{"compound": "intermetallic RhIn₂", "space_group": "Fm3̄m", "method": "r2SCAN", "energy of formation [eV/atom]": -0.4}
{"compound": "intermetallic Ti₄RuFe₃", "space_group": "I4/mmm", "system": "-1.5% (001) biaxial strain", "method": "BLYP", "density of states within about 0.4 eV of the Fermi level [states/eV per atom]": 0.510}